Computed values

Task: estimate the r2SCAN+U result for the (011) face of monoclinic SrMn(SeO₃)₂ (space group P2₁/c) (top layer O, then Mn, from the bulk band edges).
Answer: EA 1.9 eV

Q: What does r2SCAN with HSE06 band edges give for vanadium incorporated on the copper sublattice in tetragonal CuGa₂AsSe₂ (space group I4̄m2) (remark: further charges may be stable)?
A: The E(2+/+) - E_VBM is 0.19 eV and the E_CBM - E(2+/+) is 0.70 eV.

Q: What does r2SCAN with HSE06 band edges give for fluorine incorporated on the oxygen sublattice in orthorhombic Nb₂O₂(SO₄)₃ (space group Pna2₁) (site 4a at 0.12 0.65 0.23) (remark: further charges may be stable)?
A: The unpaired-spin count for q = +1 is 0.00 and the unpaired-spin count for q = 0 is 1.

Task: estimate the HSE06 result for the zinc-cadmium pair (Zn_Ga–Cd_Ga) in zinc-blende GaP.
Answer: acceptor ionization energy (0/-) 0.11 eV, E_CBM - E(0/-) 2.13 eV, E(-/2-) - E_VBM 0.49 eV and E_CBM - E(-/2-) 1.75 eV